Calculated properties

| compound | space group | method | theoretical band gap E$_{g}$ [eV] |
|---|---|---|---|
| LiAlO2 | Pmmn | GW (G₀W₀@r²SCAN) | 9.72 |
| Cd$_{2}$Sb$_{2}$AsI | C2/c | HSE06 | 1.09 |
| Ca$_{2}$GeSiN$_{4}$ | I$\bar{4}$ | HSE06 | 5.05 |
| MnTi$_{2}$O$_{5}$ | Cmcm | HSE06 | 2.69 |